Mg4Pd2Sn5 (P2/m), Sb substituting for Sn (site 2 of 3), 1 in 15; MS2 (remark: doubtful); N(E) within ~0.4 eV of EF 0.403 states/eV per atom
cubic YGa₃ (Pm-3m, no. 221); LDA (remark: doubtful); N(E) within ~0.4 eV of EF 0.355 states/eV per atom
Cu3Au-type Pt₃In, yttrium atom occupying an indium lattice site (Y(In)), 25% Y; HSE06; N(E) within ~0.4 eV of EF 0.532 states/eV per atom
L12 TaIr₃; LDA; N(E) within ~0.4 eV of EF 0.427 states/eV per atom
monoclinic Ga₅N₂As₂Sb (Cm, no. 8); OFR2; N(E) within ~0.4 eV of EF 0.094 states/eV per atom
rhombohedral ScZrP₂ (R-3m, no. 166), neutral nitrogen interstitial (Nᵢ), 52-atom cell; PBEsol; N(E) within ~0.4 eV of EF 0.325 states/eV per atom
MgFeBi2O6 (R3); LDA+U; N(E) within ~0.4 eV of EF 0.294 states/eV per atom; spin polarization near the Fermi level 81.55 %; largest local spin magnetic moment μ_spin 3.697 μB
monoclinic Mg₃Cu₈In (Cm, no. 8), neutral antisite copper on the magnesium sublattice (Cu(Mg)) (next to 12 Cu, 1 In and 3 Mg), 36-atom cell; BEEF-vdW; N(E) within ~0.4 eV of EF 0.379 states/eV per atom
rhombohedral Ag₄Sn₃Se₈ (R-3m, no. 166); BEEF-vdW; N(E) within ~0.4 eV of EF 0.288 states/eV per atom
tetragonal Hf₂Ge (I4/mcm, no. 140), vanadium atom occupying a germanium lattice site, 1 in 8; HSEsol; N(E) within ~0.4 eV of EF 0.535 states/eV per atom
hexagonal PdAg₁₅ (P-6m2, no. 187), neutral palladium interstitial (Pdᵢ), 32-atom cell; rMS-RPBEl; N(E) within ~0.4 eV of EF 0.298 states/eV per atom
tetragonal V₇Ir (I4/mmm, no. 139), neutral antisite iridium on the vanadium sublattice (Ir(V)) (site 1 of 3), 32-atom cell; GAM; N(E) within ~0.4 eV of EF 0.887 states/eV per atom